DFT results

We ran ωB97M-V/SMD//B3LYP-D4 on the second intermediate in the aqueous cleavage of the Si-O bond of Si(OH)2F-OSi(OH)3 (a cluster model of SiO2) by HF with HCl (3 further explicit waters, etchant at 1 mol/L, its parts already together, associative path; at this point: adduct) and found that its WBI(Si–O_leaving) is 0.39, its IAO charge on the central Si atom is 1.99 e and its IAO charge q(O) of the leaving atom is -0.87 e. We ran ωB97M-V/SMD//B3LYP-D4 on the first intermediate in the aqueous cleavage of the Si-O bond of Si(OSiH3)F2-OSiH3 (a cluster model of SiO2) by HO2⁻ (keeping its O-O bond) (3 further explicit waters, etchant at 1 mol/L, associative path; at this point: adduct) and found that its WBI(Si–O_leaving) is 0.65, its IAO charge on the central Si atom is 1.93 e and its IAO charge q(O) of the leaving atom is -1.00 e. When the first transition state in the aqueous cleavage of the Si-O bond of Si(OCH3)2(CH2OC(O)(CH2CH2CH3))-OCH3 by OH⁻ (3 further explicit waters, etchant at 1 mol/L, associative path; at this point: Si-O forms and H transfer) is calculated with ωB97M-V/SMD//B3LYP-D4, the WBI(Si–O_leaving) is 0.64, the IAO charge on the central Si atom is 1.75 e, the IAO charge q(O) of the leaving atom is -0.77 e and the Wiberg index for the partially formed Si-O bond is 0.22. We ran ωB97M-V/SMD//B3LYP-D4 on the intermediate in the aqueous cleavage of the Si-O bond of Si(OH)3-OSi(OH)3 (a cluster model of SiO2) by F⁻ with NH4⁺ (3 further explicit waters, etchant at 1 mol/L, its parts already together, associative path; at this point: adduct) and found that its WBI(Si–O_leaving) is 0.55, its IAO charge on the central Si atom is 1.91 e, its IAO charge q(O) of the leaving atom is -1.05 e and its Wiberg index of the Si–F bond just formed is 0.48.